When PbOsF$_6$ (R-3) is calculated with r2SCAN, the atomic volume is 13 Å^3/atom.